First-principles data

PBEsol ΔSCF on HSE06 geometries predicts that an added Cl atom (bonded to 2 Ga at 2.26 to 2.48 Å with an angle of 120°; 6.4 Å into the amorphous InGaZnO4 from the interface) at an O vacancy with added Cl (charge +1; 6.4 Å into the amorphous InGaZnO4 from the interface) in a stack of a-SiO₂/a-InGaZnO₄ stack (model 2) (remark: atoms' shifts narrowly missed their lab check; one small model of the interface; includes a wider rearrangement of the stack) has a Cl 2p3/2 core-electron binding energy (CEBE) relative to E_v of amorphous InGaZnO₄, after one-point calibration to experiment of 198.29 eV. PBE0-D3(BJ)/SMD//B3LYP-D4 gives the aqueous cleavage of the Si-C bond of Si(OH)2F-CH2SiH3 (a cluster model of SiC or SiCO) by NH2O⁻ (3 further explicit waters, etchant at 1 mol/L, associative path) (remark: this method missed its lab check; B3LYP-D4 and ωB97M-V disagree, so the saddle may be misplaced) a ΔG‡(25 °C, largest rise from reactants or any earlier minimum) of 145.7 kJ/mol and a base-10 logarithm of the per-bond Eyring rate in s⁻¹ at 25 °C and an etchant concentration of 1 mol L⁻¹ of -12.7. ωB97X-D3(BJ) gives the reactant complex of the gas-phase abstraction Nb(CH3O)5 + CH3 → Nb(CH3O)4(HCHO) + CH4 (doublet) a C–H distance (bond broken in the reaction) of 1.10 Å, a Mayer bond order of the reaction's scissile C–H bond of 0.96, a r(C–H) for the bond made in the reaction of 2.93 Å and a MBO of the C–H bond that forms in the reaction of 0.00. rev-vdW-DF2 predicts that NH₂N/Ir(100) has a closest N(ads)–Ir(surf) contact of 1.95 Å, a d(N–N) in the adsorbate of 1.30 Å and a N-H bond length of the adsorbed species of 1.02 Å. r²SCAN gives an O atom (bonded to 1 Ga and 2 Zn; 3.31 Å from the defect) at an O vacancy (charge +2; the missing O was bonded to 2 Ga and 1 Zn; nearest metals Zn at 2.6 Å, Ga at 2.9 Å, Ga at 3.0 Å, Zn at 3.1 Å and Zn at 3.2 Å) in amorphous InGaZnO_x (In/Ga/Zn molar ratio 1/1/2) (remark: not checked against measurements; a learned potential made the glass; includes a lasting rearrangement of the glass; without the cell's charged background, about 0.2 eV higher per unit of positive charge; with the core hole its sign may differ) an initial-state ΔBE(O 1s) vs. the O mean in the defect-free film of -0.02 eV and a defect-induced initial-state shift in the O 1s binding energy of the same atom of 0.26 eV. r²SCAN+rVV10 predicts that a surface O atom (bonded to 3 Pt, and to Si of the adsorbate; 0.2 Å above the adsorbate-free surface's top heavy atom) beside reacted SiMe3Cl (split into C3H9Si (on O) and Cl (on Pt)) on O-covered Pt(111) (0.25 ML, fcc sites, 2×2) (adsorbate coverage of 0.94 per nm²) (remark: other products may be lower) has an O-Pt bond length (min) of 2.13 Å, a longest O–Pt bond length of 2.19 Å and an O(surface)-Si(adsorbate) bond distance of 1.72 Å. DLPNO-CCSD(T)/CBS//B3LYP-D4 plus ωB97M-V/SMD solvation gives the aqueous reaction in which a water molecule, assisted by NH₃, cleaves the Si-H bond of SiH₃-H (3 additional explicit water molecules, 1 M etchant, associative mechanism) (remark: this method missed its lab check; the change with temperature is unreliable; rough, as its top isn't a saddle) a base-10 logarithm of the per-bond Eyring rate in s⁻¹ at 80 °C and an etchant concentration of 1 mol L⁻¹ of -4.6. HSE06 (relaxed in HSE06) + transition-state theory with r²SCAN prefactors gives N₂ as a molecular interstitial in an amorphous InGaZnO₄ matrix (averaged over sites neighbouring voids) (remark: a learned potential made the glass; not checked against measurements; a lower hop is often missed; one hop doesn't show how mobile it is) a log₁₀(k/s⁻¹) of the lowest-barrier N₂ migration hop at 100 °C, q = 0 of -10.4, a log₁₀(k/s⁻¹) of the lowest-barrier N₂ migration hop at 250 °C, q = 0 of -4.0 and a log₁₀(k/s⁻¹) of the lowest-barrier N₂ migration hop at 400 °C, q = 0 of -0.4. r²SCAN predicts that Sb at the bcc Mo Σ9 (221)[11̄0] symmetric tilt GB (1 solute atom per 0.89 nm²) (remark: only its sign was checked against measurements) has a Rice-Wang strengthening energy per solute atom (positive = strengthening, negative = embrittling), solute left at its as-cleaved site of -1.59 eV and a ΔW_sep (solute at its as-cleaved surface site) of -0.29 J m⁻². optB88-vdW//rev-vdW-DF2 predicts that CO adsorbed on Ru/Si-terminated CsCl-type RuSi(110) precovered with 6.2 CO per nm² (supercell area of 0.97 nm²) (remark: the same calculation in rev-vdW-DF2 missed its lab check on clean surfaces) has an adsorption energy E_ads (negative = bound) of -1.32 eV and an adsorption energy difference from the bare surface (positive if weaker) of 0.39 eV. RPBE//r²SCAN+rVV10 predicts that the reaction La* + 3 F* + 2 Htfac(g) → La vacancy + LaF(tfac)2(g) + 2 HF(g) (tfac = trifluoroacetylacetonate) at a top La atom (originally bonded to 9 F) on (0001) LaF₃ (1.33 nm² supercell) (remark: r2SCAN+rVV10 missed its lab check on which materials etch) has a ΔE_overall per atom removed of 2.75 eV. RPBE on r²SCAN geometries gives vacancy-mediated Cu diffusion in Ni₂Al₃ intermetallic (P3̄m1) (substituting for Ni, as a complex with a vacant Ni site) (remark: the same calculation in r2SCAN missed its lab check) a Q at fixed vacancy concentration of 2.50 eV. LAK on r²SCAN geometries predicts that an In atom (bonded to 5 O at 2.12 to 2.37 Å) in amorphous InGaZnO_x (In/Ga/Zn molar ratio 3/2/1) (non-defective cell, melt-quench realization 6) (remark: such values missed their lab check, which had only other elements; a learned potential made the glass; the sign means little, as η is near 1) has a ¹¹⁵In quadrupolar coupling constant C_Q of -169 MHz. RPBE//r²SCAN+rVV10 gives the removal of one surface atom as SiF4(g) on 4H-SiC(112̄0) with 7.5 HF nm⁻² adsorbed on the initially clean surface (1.07 nm² supercell) (remark: not checked against measurements; an upper bound) a lowest-energy removal cost among the sites examined, any ligands taken off the surface of 8.21 eV. r²SCAN+rVV10 gives polar o-Hf₀.₅Zr₀.₅O₂ with 6.25% of the cations replaced by Ca and 3.12% of the O sites left vacant as compensation ((001) layer, +2% biaxial strain, one quasi-random Hf₁₅Zr₁₅Ca₂O₆₂ structure, lowest polarization-inversion path found with no constraint on the path, 32 formula units) a cell volume per cation at the saddle point of 34.90 Å3 and a calculated band gap E_g (at the transition state) of 3.98 eV. r²SCAN+rVV10 predicts that the reaction MoF6 → MoF5* + F* (dissociative adsorption) on bare Cu(111) (0.88 nm² cell) (remark: its electronic state is in doubt) has a ZPE(TS) − ZPE(adsorbed state) of -0.01 eV and a zero-point vibrational contribution to the energy of the activated complex, relative to the separated reactants of -0.04 eV. r²SCAN on r²SCAN+rVV10 geometries predicts that a surface Cl atom (bonded to Si, and to Al of the adsorbate; level with the adsorbate-free surface's top heavy atom) beside reacted AlMe2Cl (split into CH3AlCl2 (with Cl from the slab, on Cl) and CH3 (on Si)) on α-cristobalite SiO2(101) with 4.9 Cl per nm² (coverage 0.61 per nm²) (remark: other products may be lower) has a ground-state Bader charge of Cl of -0.78 e and a Q_Bader of Cl (final state, incl. core-hole charge) of -0.03 e. r²SCAN ΔSCF on r²SCAN+rVV10 geometries gives a Cl atom (in Cl4Si2; bonded to Si; one of 2 alike) of reacted Si2Cl6 (split into Cl4Si2 (on La and O) and 2 × Cl (on La)) on bare (0001)-oriented slab of hexagonal La₂O₃ (adsorbate coverage of 0.83 per nm²) (remark: not checked against measurements; other products may be lower) a Cl 2p3/2 CLS in the initial-state approximation, relative to Cl bonded to Si in isolated Si₂Cl₆ molecules of -1.32 eV. DD-PBE0 on HSE06 geometries predicts that a Co dopant on a Hf site (CoHf) in hafnium orthosilicate (I4₁/amd) (charge -3, spin 1, about C2v symmetry, nucleus: Si with 4 O at 1.60 to 1.64 Å, 3.48 Å from the atom with the most spin, mean of 2 alike) has a spin-up minus spin-down electron count in the atom's Voronoi cell of 0.001 electrons. r²SCAN on HSE06 geometries gives Sc on Hf's site next to a vacancy of O in HfZrO4 (Pc) (polar orthorhombic phase, Hf and Zr in alternate (001) planes, charge +2, spin 1/2, on the O site with 2 Hf and 1 Zr at a mean 2.11 Å, about C1 symmetry, nucleus: O with 1 Hf at 2.09 Å and 2 Zr at 2.10 to 2.16 Å, 2.6 Å from the atom with the most spin) (remark: in a test radical the isotropic part was over 25% off the all-electron value) a ¹⁷O isotropic hyperfine coupling constant of -8.93 MHz and an anisotropic ¹⁷O hyperfine coupling constant b (A∥ = a + 2b) of -8.03 MHz. rev-vdW-DF2 with HSE06 band edges gives interstitial Si in InAl3P4 (P-43m) (an ordered alloy, with the pure elements as reservoirs) (remark: a lower state may be missing; not checked against measurements) a formation energy for E_F in the middle of the band gap of 3.57 eV and a q minimizing the formation energy E_f(q) at E_F = E_g/2 above the VBM of 2 e. r²SCAN with a full core hole predicts that an O atom (of a hydroxyl; neighbours Ga at 1.97 Å (which has 5 O), Ga at 1.99 Å (6 O); H at 0.970 Å; 0.97 Å from the defect) at interstitial H (charge +1; as a hydroxyl; nearest metals Ga at 2.5 Å, Ga at 2.5 Å, Ga at 2.7 Å, Ga at 3.3 Å and Ga at 3.5 Å) in In-Ga-O in the amorphous phase (In:Ga at. ratio 1:2) (remark: such values missed their lab check; a learned potential made the glass) has an oxygen K-edge absorption threshold shift ΔE relative to the same atom in the absence of the defect of 1.41 eV and a centre-of-gravity shift of the O K-edge absorption spectrum with respect to the same atom in the defect-free cell of 0.75 eV. r²SCAN predicts that vacancy-mediated Ni diffusion in tantalum diboride (P6/mmm) (substituting for Ta, as a complex with a vacant Ta site) (remark: not checked against measurements; the ideal crystal is unstable in this method; activation energies built on it missed their lab check) has an in-plane migration barrier, (001) plane of 4.91 eV, an upper bound on the 3D migration barrier of 7.69 eV and a highest transition-state energy among the impurity hops, referenced to the ground-state impurity–vacancy complex of 4.91 eV. LAK on r²SCAN+rVV10 geometries predicts that 2H-MoS₂ (space group P63/mmc) with Ta replacing 3.12% of the Mo atoms (5.8×10²⁰ cm⁻³) (layered crystal in bulk form, neutral dopant superlattice, r2SCAN+rVV10 cell parameters of the undoped host, SOC excluded) (remark: not checked against measurements) has a scattering potential of the dopant for valence band holes (product of cell volume and r.m.s. matrix element, wave vector change 0.57 Å⁻¹, 0.48 eV from the band edge) of 90 eV Å³.